DFT results

At the r²SCAN level, tin tungsten sulfide (SnWS$_{4}$) (Pmma, No. 51) (remark: doubtful: the cells may differ in a second way, such as a distortion that only some of them made, so their differences needn't come from the stated change) shows a near-Fermi-level density of states (DOS, window half-width ≈ 0.4 eV) of 0.308 states/eV per atom.
At the GGA-PBEsol level, Ca3Cu3Ga6Sn2Si (C2) (at 9 GPa) shows a near-Fermi-level density of states (DOS, window half-width ≈ 0.4 eV) of 0.211 states/eV per atom.
According to r²SCAN, TaCoSe5 (Cmcm) has a near-Fermi-level density of states (DOS, window half-width ≈ 0.4 eV) of 0.568 states/eV per atom.
At the r2SCAN+rVV10 level, intermetallic Ni$_{4}$Au$_{3}$ (I4/mmm, No. 139) (ferromagnetic) shows a near-Fermi-level density of states (DOS, window half-width ≈ 0.4 eV) of 0.832 states/eV per atom, an electron spin polarization in an energy window around E$_{F}$ of -62.43 % and a highest spin moment of any atom of 0.742 μ_B.
According to r2SCAN+rVV10, Ni2InSn3 (P42/mcm) has a near-Fermi-level density of states (DOS, window half-width ≈ 0.4 eV) of 0.331 states/eV per atom and a ΔE vs. Pn$\bar{3}$m order of 5.738 meV/atom.
According to GGA-PBEsol, SrCuTeO6 (P-31c) (+2.4% biaxial strain in the (0001) plane, other dimensions held) has a near-Fermi-level density of states (DOS, window half-width ≈ 0.4 eV) of 0.515 states/eV per atom, an E$_{strain}$ of 12.15 meV/atom and a ⟨σ$_{∥}$⟩ (tension positive) of 6.062 GPa.
At the r²SCAN level, vanadium molybdenum niobium oxide (VMo$_{2}$NbO$_{8}$) (P2/m, No. 10) ((100)-plane biaxial strain: -0.5%) shows a near-Fermi-level density of states (DOS, window half-width ≈ 0.4 eV) of 0.557 states/eV per atom, an E$_{strain}$ of 0.566 meV/atom and a ⟨σ$_{∥}$⟩ (tension positive) of -1.440 GPa.
At the AM05 level, silver aluminum fluoride (Ag$_{3}$AlF$_{8}$) (C222, No. 21) (uniaxial strain ε = -2% along [100]) shows a near-Fermi-level density of states (DOS, window half-width ≈ 0.4 eV) of 0.532 states/eV per atom.
According to rMS-RPBEl, intermetallic PdNi$_{6}$Co$_{3}$Sn$_{2}$ (P$\bar{3}$m1, No. 164) (using the PdNi$_{6}$Au$_{3}$Sn$_{2}$ cell parameters) has a near-Fermi-level density of states (DOS, window half-width ≈ 0.4 eV) of 0.902 states/eV per atom, an electron spin polarization in an energy window around E$_{F}$ of -41.89 % and a highest spin moment of any atom of 2.073 μ_B.
At the GGA-PBEsol level, MgHg2Hf3Ti3Ag3 (Cmm2) shows a near-Fermi-level density of states (DOS, window half-width ≈ 0.4 eV) of 0.639 states/eV per atom.
At the GGA-PBEsol level, intermetallic CoAl$_{6}$ (R$\bar{3}$m, No. 166) (ferromagnetic) shows a near-Fermi-level density of states (DOS, window half-width ≈ 0.4 eV) of 0.479 states/eV per atom, an electron spin polarization in an energy window around E$_{F}$ of -10.45 % and a highest spin moment of any atom of 0.538 μ_B.
At the rSCAN level, covellite copper(II) sulfide shows a near-Fermi-level density of states (DOS, window half-width ≈ 0.4 eV) of 0.318 states/eV per atom.
According to r²SCAN, FeCoNi6 (Cmcm) (+0.5% biaxial strain in the (010) plane) has a near-Fermi-level density of states (DOS, window half-width ≈ 0.4 eV) of 0.859 states/eV per atom, an electron spin polarization in an energy window around E$_{F}$ of -68.76 %, a highest spin moment of any atom of 3.195 μ_B, an E$_{strain}$ of 0.517 meV/atom and a ⟨σ$_{∥}$⟩ (tension positive) of 1.345 GPa.
According to MS2, titanium nitride (Pm$\bar{3}$m, No. 221) has a near-Fermi-level density of states (DOS, window half-width ≈ 0.4 eV) of 0.794 states/eV per atom.
According to optB86b-vdW, zirconium cobalt germanide (Zr$_{4}$Co$_{7}$Ge$_{6}$) (Im$\bar{3}$m, No. 229) has a near-Fermi-level density of states (DOS, window half-width ≈ 0.4 eV) of 0.562 states/eV per atom.
According to HSE, CuMnWReTa$_{4}$ (Pmm2, No. 25) has a near-Fermi-level density of states (DOS, window half-width ≈ 0.4 eV) of 0.399 states/eV per atom.
According to GGA-PBEsol, neptunium silicide (NpSi$_{3}$) (P4/mmm, No. 123) ((001)-plane biaxial strain: +2.4%, cell clamped out of plane) has a near-Fermi-level density of states (DOS, window half-width ≈ 0.4 eV) of 1.171 states/eV per atom, a highest spin moment of any atom of 2.633 μ_B, an E$_{strain}$ of 16.27 meV/atom and a ⟨σ$_{∥}$⟩ (tension positive) of 6.549 GPa.
According to GGA-PBEsol, intermetallic YMnRh$_{2}$ (Pmmm, No. 47) has a near-Fermi-level density of states (DOS, window half-width ≈ 0.4 eV) of 0.552 states/eV per atom and a highest spin moment of any atom of 3.698 μ_B.
According to r2SCAN+D3(BJ), tantalum niobium sulfide (TaNb$_{3}$S$_{8}$) (Imm2, No. 44) has a near-Fermi-level density of states (DOS, window half-width ≈ 0.4 eV) of 0.645 states/eV per atom.
At the r²SCAN level, Sn$_{2}$Nb$_{2}$S$_{7}$Se (P3m1, No. 156) shows a near-Fermi-level density of states (DOS, window half-width ≈ 0.4 eV) of 0.325 states/eV per atom.
At the r²SCAN level, orthorhombic dimolybdenum carbide shows a near-Fermi-level density of states (DOS, window half-width ≈ 0.4 eV) of 0.544 states/eV per atom.
At the rVV10 level, molybdenum titanium vanadium selenide (Mo$_{2}$TiVSe$_{8}$) (Pmm2, No. 25) shows a near-Fermi-level density of states (DOS, window half-width ≈ 0.4 eV) of 0.604 states/eV per atom, an electron spin polarization in an energy window around E$_{F}$ of -5.86 % and a highest spin moment of any atom of 0.543 μ_B.
At the optB86b-vdW level, IrGe4 (P3121) (+2% uniaxial strain along [11-20]) shows a near-Fermi-level density of states (DOS, window half-width ≈ 0.4 eV) of 0.239 states/eV per atom.
According to GGA-PBEsol, intermetallic Sc$_{8}$Fe$_{3}$RuPd$_{4}$ (I4/mmm, No. 139) (uniaxial strain ε = -0.5% along [001]) has a near-Fermi-level density of states (DOS, window half-width ≈ 0.4 eV) of 0.457 states/eV per atom, an E$_{strain}$ of 0.230 meV/atom and a σ$_{uniaxial}$ (tensile > 0) of -0.864 GPa.